Computed values

decomposition of surface-bound CH into carbon and H adatoms on Ru(10-11); non-spin-polarized r2SCAN+rVV10//rev-vdW-DF2 in VASP (remark: the same calculation in rev-vdW-DF2 missed its lab check; these minima needn't be the lowest); forward barrier from the local minimum just before the transition state 0.878 eV; reverse barrier from the local minimum just after the transition state 0.682 eV